1. CuAl2 (space group I4/mcm), free-standing 3.11 nm thick (110) film, 29 atomic layers, both faces Al-terminated and cut 1.35 Å above the next Al layer, with 4.9 O atoms/nm² adsorbed in an ordered layer on the top face: RPBE on rescaled r2SCAN geometries (remark: this method missed its lab check on elements' work functions) work function Φ averaged over both faces 4.24 eV